DFT results

Pna21 ZnSiN2(010) on C2221 Y3TaO7(010)
functional: r2SCAN+rVV10 with HSE06 band edges
valence-band edge of ZnSiN2 above that of Y3TaO7: 0.28 eV
conduction-band edge of ZnSiN2 above that of Y3TaO7: 0.10 eV

tetragonal Zr3GeO8(001)/trigonal SrZn2P2(0001) heterointerface
functional: r2SCAN+rVV10 with HSE06 band edges
valence-band edge of Zr3GeO8 above that of SrZn2P2: -4.42 eV
conduction-band edge of Zr3GeO8 above that of SrZn2P2: -0.15 eV

cubic Rb2S(111)/rhombohedral YOF(0001) heterointerface
functional: r2SCAN+rVV10 with HSE06 band edges
valence-band edge of Rb2S above that of YOF: 3.31 eV
conduction-band edge of Rb2S above that of YOF: -0.39 eV

rhombohedral LaAlO3(10-14)/cubic Si(110) heterointerface
functional: r2SCAN+rVV10 with HSE06 band edges
valence-band edge of LaAlO3 above that of Si: -4.40 eV
conduction-band edge of LaAlO3 above that of Si: -0.27 eV
expt.: the interface of Si with LaAlO3 (amorphous): valence band offset 3.2 eV (Si's edge is the higher), conduction band offset 1.8 eV (LaAlO3's edge is the higher, film)

rhombohedral LaSb5O12(10-11)/hexagonal InN(10-10) heterointerface
functional: r2SCAN+rVV10 with HSE06 band edges
valence-band edge of LaSb5O12 above that of InN: -0.96 eV
conduction-band edge of LaSb5O12 above that of InN: 3.06 eV

Fm-3m KCl(100) on P-3m1 CaCd2As2(0001)
functional: r2SCAN+rVV10 with HSE06 band edges
valence-band edge of KCl above that of CaCd2As2: -3.87 eV
conduction-band edge of KCl above that of CaCd2As2: 1.82 eV

tetragonal InGaSb2(100) [zincblende (110)]/orthorhombic Gd3NbO7(100) heterointerface
functional: r2SCAN+rVV10 with HSE06 band edges
remark: 4f levels left out
valence-band edge of InGaSb2 above that of Gd3NbO7: 2.92 eV
conduction-band edge of InGaSb2 above that of Gd3NbO7: -1.22 eV

tetragonal SnO2(100)/cubic CaF2(111) heterointerface
functional: r2SCAN+rVV10 with HSE06 band edges
valence-band edge of SnO2 above that of CaF2: 1.79 eV
conduction-band edge of SnO2 above that of CaF2: -4.85 eV

orthorhombic GeS(100)/orthorhombic TaVO5(100) heterointerface
functional: r2SCAN+rVV10 with HSE06 band edges
valence-band edge of GeS above that of TaVO5: 3.08 eV
conduction-band edge of GeS above that of TaVO5: 1.27 eV

cubic ZnSe(110)/cubic CdTe(110) heterointerface
functional: r2SCAN+rVV10 with HSE06 band edges
valence-band edge of ZnSe above that of CdTe: -0.47 eV
conduction-band edge of ZnSe above that of CdTe: 0.58 eV
expt.: the interface of ZnSe with CdTe: valence band offset 0.2 eV (in size, (100) face, ZnSe on CdTe(100), photoemission), conduction band offset 0.96 eV (in size, (100) face, ZnSe on CdTe(100), photoemission)

cubic ScPdSb(110)/orthorhombic Zn2SnO4(100) [spinel (110)] heterointerface
functional: r2SCAN+rVV10 with HSE06 band edges
valence-band edge of ScPdSb above that of Zn2SnO4: 2.69 eV
conduction-band edge of ScPdSb above that of Zn2SnO4: 0.27 eV

orthorhombic In4Se3(010)/tetragonal AlInP2(001) [zincblende (100)] heterointerface
functional: r2SCAN+rVV10 with HSE06 band edges
valence-band edge of In4Se3 above that of AlInP2: 0.43 eV
conduction-band edge of In4Se3 above that of AlInP2: -1.13 eV